HSE12s gives the (10-10) surface plane of Cu3Pt3Ti2 (space group #155) (8.1 Å thick film) a work function φ of 4.39 eV.
r2SCAN+SOC predicts that the (100) surface plane of CuIn3Sr (space group #107) (6.7 Å thick film) has a density of electronic states g(E) within roughly 0.2 eV on either side of the Fermi level of 0.525 states/eV per atom.
HSE06 gives the (010) surface plane of Bi2ClInS4 (space group #12) (5.8 Å thick film) a conduction band minimum below the vacuum level of 3.93 eV.
PBEsol gives AgAu2Cd2MgY3 (space group #38) a density of electronic states g(E) within roughly 0.4 eV on either side of the Fermi level of 0.681 states/eV per atom, a highest Gamma-point phonon wavenumber of the calculated cell of 253.2 cm-1 and an enthalpy of mixing ΔH_mix from the P-62m end members Mg3Y3Au2Ag and Cd3Y3Au2Ag of -9.838 meV atom⁻¹.
HSE06 predicts that BiNiF6 (space group R-3) (remark: doubtful) has a DOS spin polarization near EF of -90.70 %.
BLYP gives a neutral vacancy on the Br sublattice in a sheet of scandium oxybromide (ScOBr) (supercell size: 24 atoms) a total magnetic moment per cell of 1 μB and a largest atomic spin magnetic moment of 0.196 μB.
PBEsol gives Ga substituting for Zn in HfCu4Zn4 (space group I4/mmm) (1 in 12) a substitution energy of -0.19 eV.
HSE03 predicts that La2PdSi3 (space group Fmmm) has a density of electronic states g(E) within roughly 0.4 eV on either side of the Fermi level of 0.404 states/eV per atom.